[ωB97M-V//r²SCAN+rVV10] SiOCH, modeled as methylated amorphous SiO₂ with 2.8 Si-CH₃ and 1.4 OH per nm², tricarbonyl(trimethylenemethane)ruthenium adsorbed on a full inhibitor layer of HCOOH (bound by HCOOH + OH* → CHO2* + H2O; 1.4 per nm²), less one molecule per cell,, cell footprint 1.45 nm² (remark: not checked against measurements; one patch of a glass that a learned potential made; the slab may have a lower form): molecular E_ads, negative for exothermic adsorption = -0.57 eV
[optB88-vdW//r²SCAN+rVV10] clean tungsten (110) surface, bis(ethylcyclopentadienyl)ruthenium adsorbed on a full inhibitor layer of acetic acid (bound by AcOH → C2H3O2* + ½ H2; 7.4 per nm²), cell footprint 1.48 nm² (remark: not checked against measurements): molecular E_ads, negative for exothermic adsorption = -0.74 eV
[rev-vdW-DF2//r²SCAN+rVV10] amorphous Si₃N₄ with 4.3 NH₂ and 4.3 NH per 100 Å² of surface, (dimethylamino)dimethyl(octyl)silane adsorbed, cell footprint 2.33 nm² (remark: not checked against measurements; one patch of a glass that a learned potential made; the slab has a lower form): molecular E_ads, negative for exothermic adsorption = -0.96 eV
[optB88-vdW//r²SCAN+rVV10] amorphous HfO₂ with 6.7 OH/nm², H2O adsorbed on a full inhibitor layer of methanesulfonic acid (bound by MeSO3H + OH* → CH3SO3* + H2O; 4.2 per nm²), cell footprint 1.19 nm² (remark: r2SCAN+rVV10 missed its lab check on layers' densities and losses; one patch of a glass that a learned potential made): molecular E_ads, negative for exothermic adsorption = -0.89 eV
[optB88-vdW//r²SCAN+rVV10] amorphous Al₂O₃ with 7.2 OH/nm², butylsilane adsorbed, cell footprint 1.11 nm² (remark: not checked against measurements; includes a surface proton's move; one patch of a glass that a learned potential made; the slab has a lower form): molecular E_ads, negative for exothermic adsorption = -0.92 eV
[RPBE//r²SCAN+rVV10] clean ruthenium (0001) surface, isopropoxodimethylaluminium adsorbed, cell footprint 1.01 nm² (remark: not checked against measurements): molecular E_ads, negative for exothermic adsorption = -0.12 eV